Computed values

At the OFR2 level, the Ti-Nb-Pt-Al compound TiNbPtAl3 in Amm2, no. 38 shows a formation energy per atom of -0.65 eV/atom.

According to PBEsol, Y4Zr4Pb3Sb in I4mm has an average volume per atom of 25.6 Å³/atom.

According to r²SCAN, Al4GaN5 in Immm has a longest Ga–neighbour distance in the first coordination sphere of 2.080 angstrom.

At the HSE06 level, the barium copper arsenide BaCu4As2 in Cmmm, no. 65 (+2.4% biaxial strain in the (100) plane, other dimensions held) (remark: doubtful) shows a strain energy per atom of 9.860 meV atom⁻¹.

At the rVV10 level, Sn2Se2S in Pm, no. 6 shows an electronic DOS in a window of about ±0.4 eV centered on the Fermi energy of 0.465 states/eV per atom, a max. Γ phonon freq. (computed cell) of 231.6 1/cm and a mixing energy relative to Sn2Se3 and Sn2S3 in the R-3m structure of 3.823 meV atom⁻¹.

According to HSE12, the strontium lead copper arsenide SrPbCu2As2 in P-3m1, no. 164 (remark: doubtful) has a computed minimum direct band gap of 1.045 eV.

According to PBEsol, In5P3Sb2 in I-4m2 has a G_VRH of 25.52 GPa, a Young's modulus E in the Hill approximation of 66.26 GPa, an elastic stiffness c11 of 95.04 GPa, an elastic stiffness c12 of 26.84 GPa, an elastic stiffness c13 of 43.11 GPa and an elastic stiffness c33 of 76.96 GPa.

According to r²SCAN, Sc3HfSb2C2 in P3m1, no. 156 has a density of 6.772 g/cm³, a mean nearest-neighbor separation of 2.483 angstrom, a unit-cell parameter a of 3.420 angstrom, a lattice constant c of 14.06 angstrom and a ⟨d⟩ from the Sb site to its 12 NNs of 3.232 angstrom.

At the HSE06 level, the indium antimonide In7Sb2 in P-31m, no. 162 (remark: doubtful) shows an electronic DOS in a window of about ±0.2 eV centered on the Fermi energy of 0.418 states/eV per atom.

According to r²SCAN, NbTaW2Mo4 in P4/mmm has an electronic DOS in a window of about ±0.2 eV centered on the Fermi energy of 0.437 states/eV per atom.

According to GW (G0W0 from HSE06), Hg3As2Cl2 in P-1, no. 2 has a computed band gap Eg of 1.62 eV.

At the PBE0 level, Al5PAsSb3 in Imm2 shows a computed band gap Eg of 2.32 eV.